{"compound": "bare TiN(100)", "system": "Si atom (in C4H12NSi; bonded to 2 H and N, and to N of the surface) of the adsorbed product of the step SiH2(NHtBu)2 → SiH2(NHtBu)* + NHtBu*, coverage 0.86 per nm²", "method": "r²SCAN on r²SCAN+rVV10 geometries", "remark": "the program warned about the relaxation's electronic state; the product may have lower forms", "ground-state Bader charge of Si [e]": 2.81}
{"compound": "corundum (alumina)", "system": "Ga_Al–Cu_i center, charge +3, spin 1, about C1 symmetry, nucleus: O with 1 Cu at 1.90 Å, 3 Al at 1.90 to 2.11 Å and 1 Ga at 2.20 Å, 1.9 Å from the atom with the most spin", "method": "HSE06", "site-projected net spin of p character (PAW sphere) [electrons]": 0.144}
{"compound": "product complex of the gas-phase protolysis Ta((CH3)3CN)(N(CH3)2)3 + CH3OH → Ta((CH3)3CN)(N(CH3)2)2(CH3O) + HN(CH3)2", "system": "S = 0", "method": "ωB97X-D3(BJ)", "r(H–N) for the bond made in the reaction [Å]": 1.02, "hydrogen-nitrogen bond order from Mayer analysis for the bond that the reaction forms": 0.95}
{"compound": "Ru(0001)-(2×2)-O (hcp hollow, 1/4 ML)", "system": "band of the umbrella of CH3 bonded to In (2 modes per cell) at the reacting site after the step InMe3 → InMe2* + Me*, A_cell = 1.0 nm²", "method": "r²SCAN+rVV10", "remark": "such values missed their lab check in r2SCAN+rVV10; the product may have lower forms", "harmonic vibrational frequency of the band's lowest mode [1/cm]": 1181, "harmonic frequency ω of the band's highest-frequency mode [1/cm]": 1187}
{"compound": "AlCl4* → AlCl3* + Cl*, Al/Cu-terminated θ-CuAl2(101)", "method": "r²SCAN+rVV10//rev-vdW-DF2", "remark": "the same calculation in rev-vdW-DF2 missed its lab check", "energy barrier for the surface reaction from the adsorbed initial state [eV]": 0.09}
{"compound": "hafnium carbide (HfC)", "space_group": "Fm-3m, #225", "system": "under [100] uniaxial tensile stress", "method": "RPBE", "remark": "past the first instability in r2SCAN", "true axial stress σt under 10% tensile strain [GPa]": 25.6, "true axial stress σt under 12.5% tensile strain [GPa]": 27.9, "true axial stress σt under 15% tensile strain [GPa]": 29.3, "true axial stress σt under 17.5% tensile strain [GPa]": 30.0, "true axial stress σt under 20% tensile strain [GPa]": 30.1, "true axial stress σt under 22.5% tensile strain [GPa]": 29.9}
{"compound": "low quartz (silica)", "system": "Zr_Si–O_i center, charge -1, spin 1/2, about C1 symmetry, nucleus: O with 1 Si at 1.68 Å and 1 Zr at 2.05 Å, part of the defect, 2.04 Å from the atom with the most spin", "method": "DD-PBE0 on HSE06 geometries", "isotropic hyperfine parameter a for ¹⁷O [MHz]": -32.7, "A_dip(¹⁷O) (A∥ = A_iso + 2A_dip) [MHz]": -72.1, "¹⁷O NQCC [MHz]": -4.74, "Voronoi spin population of the atom [electrons]": 0.413}
{"compound": "amorphous In-Zn oxide (In:Zn = 1:1)", "system": "O atom (neighbours In at 2.06 Å (which has 5 O), In at 2.08 Å (5 O), In at 2.36 Å (6 O), In at 2.51 Å (6 O)), defect-free, quenched sample 5, 1 eV broadening, energy scale calibrated to ZnO's measured peak", "method": "r²SCAN with a full core hole", "remark": "such values missed their lab check; a learned potential made the glass", "O K-edge onset energy (σ = 0.25 Mb) [eV]": 531.33, "spectral centroid Ec of the oxygen K-edge absorption in the range 528 to 548 eV [eV]": 538.08, "X-ray absorption peak energy Ep (O K edge, 1st of 3 peaks) [eV]": 533.1, "hν at the 2nd of 3 O K-edge absorption maxima [eV]": 536.8, "oxygen K-edge NEXAFS peak position (3rd peak out of 3) [eV]": 540.0}
{"compound": "amorphous phase of In-Ga-Zn-O with 1:1:2 cation stoichiometry", "system": "O atom (bonded to 1 In, 1 Ga and 2 Zn; 3.74 Å from the defect) at an O vacancy (charge +2; the missing O was bonded to 2 In and 2 Zn; nearest metals Zn at 1.8 Å, In at 2.3 Å, In at 2.3 Å, Zn at 2.8 Å and Ga at 3.3 Å)", "method": "LAK on r²SCAN geometries", "remark": "such values missed their lab check; a learned potential made the glass; the sign means little, as η is near 1", "¹⁷O quadrupole coupling constant (C_Q) [MHz]": -3.54}
{"compound": "Si-F acid hydrolysis of Si(SiH3)3-F with H3O⁺ (halogen-etched Si cluster model, aqueous)", "system": "explicit solvation by 2 extra waters, 1 molar etchant, direct channel, not via an adduct", "method": "DLPNO-CCSD(T)/CBS//B3LYP-D4 plus ωB97M-V/SMD solvation", "remark": "this method missed its lab check; the change with temperature is unreliable; probably too high, as the hydronium must stay beside the bond", "log10(k_Eyring/s⁻¹) per bond at 80 °C with 1 mol/L etchant": -1.7, "log10(k_Eyring/s⁻¹) per bond at 160 °C with 1 mol/L etchant": -0.6}
{"compound": "one Co atom coadsorbed with 0.25 monolayer of Cl on Cu(100)", "method": "transition-state theory on PBEsol", "remark": "not checked against measurements; the added element's arrangement is assumed; the prefactor is assumed, and may be tenfold off", "rate constant k_hop(25 °C) per path, easiest direction [s⁻¹]": 4.9e+06, "rate constant k_hop(100 °C) per path, easiest direction [s⁻¹]": 1e+08, "rate constant k_hop(250 °C) per path, easiest direction [s⁻¹]": 3.6e+09, "rate constant k_hop(400 °C) per path, easiest direction [s⁻¹]": 2.8e+10}
{"compound": "OH-covered bixbyite In2O3(111), bridging OH site density 3.4 per nm²", "system": "reaction O-SnMe3* + H2O → O-SnMe2(OH)* + CH4 (co-reactant's ligand exchange; following O-H* + SnMe4 → O-SnMe3* + CH4; the grafted Sn is bonded to one O of the surface), lateral cell area of 1.78 nm²", "method": "ωB97M-V//r²SCAN+rVV10", "remark": "r2SCAN+rVV10 missed its lab check on barriers; a higher saddle may lie on the way; the barrier may be largely the molecule's release from another site", "barrier height referenced to the adsorbed state [eV]": 1.65, "transition-state energy relative to the separated reactants [eV]": 0.64, "reverse barrier height with respect to the products in their adsorbed state [eV]": 1.62}
{"compound": "Mn substituting for Co at the Σ9 (221)[1-10] symmetric tilt grain boundary in fluorite CoSi2", "system": "2.36 solute atoms per nm²", "method": "PBEsol", "remark": "a lower, rearranged form isn't counted; the functionals differ on the solute's moment", "Mn impurity moment [μB]": 1.07}
{"compound": "zinc-blende GaP", "space_group": "F-43m", "system": "Cd on Ga's site next to O on P's site, charge -2", "method": "r2SCAN", "remark": "such values missed their lab check, which had only other elements; one k-point can split like atoms by about 0.3 eV", "Ga 2p ΔBE (initial state, defective minus perfect crystal, 2-atom average at 2.5 Å from the defect center) [eV]": -0.64, "Ga 2p binding energy shift relative to defect-free bulk in the initial-state approximation (single atom 2.6 Å from the defect centre) [eV]": -1.13, "P 2p binding energy shift relative to defect-free bulk in the initial-state approximation (single atom 2.9 Å from the defect centre) [eV]": -0.99, "P 2p ΔBE (initial state, defective minus perfect crystal, 2-atom average at 3.4 Å from the defect center) [eV]": -1.00, "P 2p ΔBE (initial state, defective minus perfect crystal, 2-atom average at 3.7 Å from the defect center) [eV]": -0.59, "P 2p binding energy shift relative to defect-free bulk in the initial-state approximation (single atom 3.8 Å from the defect centre) [eV]": -0.40}
{"compound": "hydroxylated (-111) surface of monoclinic ZrO2, bearing 4.5 bridging OH groups per square nanometre", "system": "reaction O-H* + SiH(NMe2)3 → O-SiH(NMe2)2* + HNMe2 (first ligand exchange), lateral cell area of 1.33 nm²", "method": "RPBE//r²SCAN+rVV10", "remark": "r2SCAN+rVV10 missed its lab check on barriers; a more strongly bound state lies off this path", "Ea,fwd, largest local-minimum-to-saddle rise [eV]": 1.20}
{"compound": "intermetallic IrAl3", "space_group": "P6_3/mmc, #194", "system": "structure type Na3As, shear plane (0001), shear direction [-12-10], other σij = 0", "method": "r2SCAN", "remark": "not checked against measurements; approximate; only a few wavevectors were tested", "elastic-instability-limited theoretical strength (true stress) [GPa]": 9.85, "engineering shear strain at the onset of instability [%]": 19.6}
{"compound": "(0001)-oriented wurtzite-phase ZnO, surface-hydroxylated to 5.6 bridging OH groups/nm²", "system": "surface O atom (bonded to H and Zn; accepting an H bond from O; 0.6 Å above the adsorbate-free surface's top heavy atom) beside intact adsorbed Si2H6, coverage 0.92 × 10¹⁴ cm⁻²", "method": "r²SCAN ΔSCF on r²SCAN+rVV10 geometries", "remark": "its lab check passed, but had no case like this; the slab has an unscreened polarization field; the slab's own field lowers the top's lines by roughly 0.2 eV against the substrate's; at best metastable, as a reacted form is lower; a bond of the surface opens", "O 1s core-level binding energy (CLBE, from the surface's pre-adsorption vacuum level, aligned to one measured peak) [eV]": 534.32, "O 1s chemical shift referenced to the substrate's own O 1s line [eV]": 1.04, "initial-state contribution to the O 1s core-level shift relative to the substrate peak [eV]": -0.26}
{"compound": "gas-phase reaction [ZnMe(OMe)]2 → 2 ZnMe(OMe)", "method": "ωB97M-V//PBE0-D3(BJ)", "remark": "not checked against measurements", "reaction Gibbs energy, ΔrG, at T = 700 K and p = 1 bar [kJ mol⁻¹]": 31}
{"compound": "4H-silicon carbide", "space_group": "P6_3mc, #186", "system": "S_C–Vac_C center, C(h) and C(k) sites, total magnetization 1 μ_B (q = +3) and 0 μ_B (q = +2)", "method": "r2SCAN", "remark": "the pair isn't bound at some charges; such values missed their lab check", "ΔE_rel at q = +3, initial geometry q = +2 [eV]": 0.52, "Huang–Rhys factor in charge state +3, starting from the geometry of charge state +2": 11, "effective phonon energy at charge +3, +3/+2 configuration coordinate [meV]": 42, "ΔE_rel at q = +2, initial geometry q = +3 [eV]": 0.55, "Huang–Rhys factor in charge state +2, starting from the geometry of charge state +3": 11, "effective phonon energy at charge +2, +3/+2 configuration coordinate [meV]": 46}
{"compound": "germanium-I", "system": "B_Ge–Sb_Ge center, most favourable atomic arrangement for each defect charge", "method": "DD-r²SCAN", "relaxation volume ΔV_rel of the 0 charge state [Å³]": -10.6, "dE_f/dε for biaxial strain in the (001) plane, tension positive, q = 0 [meV/%]": 63, "dE_f/dε for uniaxial stress ∥ [110] (ε > 0 in tension, q = 0, min. over orientations) [meV/%]": 27, "rate of change of the formation energy with uniaxial-stress tensile strain along [110], q = 0, highest value over orientations [meV/%]": 35}
{"compound": "amorphous gallium zinc oxide with an atomic Ga:Zn ratio of 1:1", "system": "Ga atom (bonded to 4 O; 3.86 Å from the defect) at an O vacancy (charge +2; the missing O was bonded to 1 Ga and 3 Zn; nearest metals Ga at 2.1 Å, Zn at 2.7 Å, Zn at 2.8 Å, Zn at 2.9 Å and Ga at 3.2 Å)", "method": "LAK on r²SCAN geometries", "remark": "such values missed their lab check; a learned potential made the glass; includes a lasting rearrangement of the glass", "nuclear quadrupole coupling constant C_Q of ⁷¹Ga [MHz]": -12.7}
{"compound": "the aqueous equilibrium [Sn(C6H5N3)(H2O)3]²⁺ ⇌ [Sn(C6H5N3)(OH)(H2O)2]⁺ + H⁺", "system": "ligand, in any protonation state: benzotriazole", "method": "PBE0-D3(BJ)/SMD//B3LYP-D4 with no outer waters and a literature proton hydration energy", "remark": "the same calculation in ωB97M-V/SMD missed its lab check; the method's mean absolute error on like measurements is 4.1 log units", "pKa value at 25 °C": 2.3}
{"compound": "aqueous InCl2(H2O)-SbH2 + HBr reaction (In–Sb cleavage, InSb cluster model)", "system": "1 M preassembled etchant plus 3 more explicit water molecules, initial binding of the incoming ligand at the metal, not the lowest channel identified", "method": "ωB97M-V/SMD//B3LYP-D4", "remark": "this method missed its lab check; the metal has fewer neighbors than in many solids, so may react far more easily than its film; the metal may hold too few waters; ωB97M-V's barriers on metals are below measured ones", "Gibbs free energy barrier at 25 °C (largest rise from the reactants or any preceding minimum) [kJ mol⁻¹]": 87.3}
{"compound": "trinickel silicide (Ni3Si)", "space_group": "Pm-3m, #221", "system": "Sc_Ni defect", "method": "r2SCAN", "QTAIM atomic charge q(Sc) [e]": 1.45, "local magnetic moment on Sc [μB]": 0, "relaxation volume [Å³]": 10.5, "nearest Sc–Ni separation [Å]": 2.50, "nearest Sc–Si separation [Å]": 2.65}